At the r2SCAN+rVV10 level, Ga2Sn2Ge (I-4, no. 82) shows a transport spin polarization (negative if minority spins dominate) of 0.00 %, an RMS Fermi velocity v_F,rms of 5.39 10⁵ m/s, a smallest principal plasma frequency of 3.11 eV, an electron mean free path–resistivity product λρ_0 of 22.2 10⁻¹⁶ Ω m², a ρλ figure of merit along the optimum axis of 19.8 10⁻¹⁶ Ω m² and a ρλ along the worst axis of 29.4 10⁻¹⁶ Ω m².
According to r2SCAN meta-GGA, cubic perovskite potassium bismuthate has a transport spin polarization (negative if minority spins dominate) of 0.00 %, a smallest principal plasma frequency of 2.52 eV, a maximum directional plasma frequency ω_p,max of 2.52 eV, an electron mean free path–resistivity product λρ_0 of 34.8 10⁻¹⁶ Ω m², a ρλ figure of merit along the optimum axis of 34.8 10⁻¹⁶ Ω m² and a ρλ along the worst axis of 34.8 10⁻¹⁶ Ω m².